2×1-reconstructed clean Si(001), reaction H2Se(g) → SeH* + H* (dissociative adsorption) at the two atoms of one dimer (bare Si and bare Si), surface supercell of 2.36 nm² by r2SCAN+rVV10 => length of the new Se-Si bond in the product 2.30 Å, length of the new H-Si bond in the product 1.49 Å